Computed values

[r²SCAN] Zr-Pd-Cu compound Zr2PdCu (Amm2): formation energy = -0.39 eV per atom